formula & case & method & remark & result \\
\hline
bare Ru(0001) & tetrakis(dimethylamido)hafnium adsorbed on a full inhibitor layer of 1,3-diisopropylimidazol-2-ylidene (bound by IiPr → C9H15N2* + ½ H2; 1.9 per nm²), 1.57 nm² cell & r²SCAN+rVV10 & - & closest H···H contact between the adsorbed molecule and the inhibitor layer 2.19 Å; height of the precursor Hf atom above the topmost heavy atom of the undisturbed layer 2.9 Å; sum of the Bader net atomic charges over the adsorbed molecule 0.01 e \\
bare Cu(111) & bis(ethylcyclopentadienyl)ruthenium adsorbed on a full inhibitor layer of p-toluidine (bound by toluidine → C7H8N* + ½ H2; 4.0 per nm²), less one molecule per cell,, 1.48 nm² cell & r²SCAN+rVV10 & - & closest H···H contact between the adsorbed molecule and the inhibitor layer 2.13 Å; height of the precursor Ru atom above the topmost heavy atom of the undisturbed layer 0.9 Å; sum of the Bader net atomic charges over the adsorbed molecule 0.00 e \\
pristine (100) surface of TiN & bis(ethylcyclopentadienyl)ruthenium adsorbed on a full inhibitor layer of diethyl disulfide (bound by Et2S2 → 2 C2H5S*; 2.8 per nm²), less one molecule per cell,, simulation cell cross-section 1.78 nm² & r²SCAN+rVV10 & - & closest H···H contact between the adsorbed molecule and the inhibitor layer 2.11 Å; height of the precursor Ru atom above the topmost heavy atom of the undisturbed layer 1.6 Å; sum of the Bader net atomic charges over the adsorbed molecule 0.00 e \\
amorphous Si3N4 with 4.3 NH2 and 4.3 NH per nm² & (cyclopentadienyl)tris(dimethylamido)hafnium adsorbed on a full inhibitor layer of octylphosphonic acid (bound by OctPO3H2 + NH2* → PC8H18O3* + NH3; 4.3 per nm²), 1.16 nm² cell & r²SCAN+rVV10 & one patch of a glass that a learned potential made; the slab has a lower form & closest H···H contact between the adsorbed molecule and the inhibitor layer 2.15 Å; height of the precursor Hf atom above the topmost heavy atom of the undisturbed layer 2.4 Å; sum of the Bader net atomic charges over the adsorbed molecule 0.01 e \\